Simulation summary

Crystal	Symmetry	Method	Cell volume per atom [Å^3/atom]
ordered Cs₂AuSb₀.₅P₀.₅	Amm2	GGA-PBEsol	37